Calculated properties

- CdZnO2 (P3m1), +4.5% biaxial strain in the (0001) plane: PBE+D4 minimum optical phonon frequency ω_min at the Γ point (imaginary modes negative) 72.22 cm^-1
- KInS2 (R-3m), on the lattice of KLuS2: PBE minimum optical phonon frequency ω_min at the Γ point (imaginary modes negative) 87.07 cm^-1, mean electronic dielectric constant ε∞ 5.535, long-wavelength index of refraction (isotropic average) 2.353
- GaAl2P2As (Imm2), +3% shear strain between [001] and [100]: CHGNet 0.3.0+D3(BJ) (machine-learned potential) minimum optical phonon frequency ω_min at the Γ point (imaginary modes negative) 63.14 cm^-1
- InGaO3 (P6_3/mmc): SevenNet-0 (machine-learned potential) minimum optical phonon frequency ω_min at the Γ point (imaginary modes negative) 78.07 cm^-1
- Hg2Sn (Fm-3m): PET-OMat-S (machine-learned potential) minimum optical phonon frequency ω_min at the Γ point (imaginary modes negative) 55.86 cm^-1
- fluorite-type CoSi2, +1.6% biaxial strain in the (110) plane: LDA minimum optical phonon frequency ω_min at the Γ point (imaginary modes negative) 327.2 cm^-1
- In6P5As (C222), -2.4% biaxial strain in the (001) plane: PET-MAD-S 1.6 (machine-learned potential) minimum optical phonon frequency ω_min at the Γ point (imaginary modes negative) 59.38 cm^-1
- KCuTiN2 (P-4m2), +1% biaxial strain in the (001) plane: LDA minimum optical phonon frequency ω_min at the Γ point (imaginary modes negative) 99.70 cm^-1
- HfTaTi2Si4 (Pmmm): PET-MAD-S 1.6 (machine-learned potential) minimum optical phonon frequency ω_min at the Γ point (imaginary modes negative) -92.09 cm^-1
- BeCl2 (Fm-3m): PBE+D3(BJ) minimum optical phonon frequency ω_min at the Γ point (imaginary modes negative) -301.2 cm^-1, mean electronic dielectric constant ε∞ 4.546
- ordered PbS0.5Se0.5 (P4/mmm), +2% uniaxial strain along [001]: MACE-MPA-0 (machine-learned potential) minimum optical phonon frequency ω_min at the Γ point (imaginary modes negative) -63.82 cm^-1
- Cd2HgS3 (I-4m2), -1% biaxial strain in the (001) plane: r²SCAN minimum optical phonon frequency ω_min at the Γ point (imaginary modes negative) 27.73 cm^-1
- VFeSb (F-43m): PBE minimum optical phonon frequency ω_min at the Γ point (imaginary modes negative) 213.4 cm^-1
- 1T-HfS2 (P-3m1), -0.8% biaxial strain in the (0001) plane: PBE+D3(BJ) minimum optical phonon frequency ω_min at the Γ point (imaginary modes negative) 153.9 cm^-1, mean electronic dielectric constant ε∞ 9.300, long-wavelength index of refraction (isotropic average) 3.050; vs experiment: unstrained HfS2 (CdI2 type, P-3m1): electronic permittivity 6.2 (in the basal plane, 298 K, infrared reflectance); unstrained HfS2 (P-3m1): refractive index 2.49
- ordered Mg0.5Zn0.5O (P3m1), +0.8% biaxial strain in the (0001) plane: PET-OMat-S+D3(BJ) (machine-learned potential) minimum optical phonon frequency ω_min at the Γ point (imaginary modes negative) 132.1 cm^-1
- trigonal Te, +1.6% uniaxial strain along [1-100], other dimensions held: SevenNet-l3i5 (machine-learned potential) minimum optical phonon frequency ω_min at the Γ point (imaginary modes negative) 54.77 cm^-1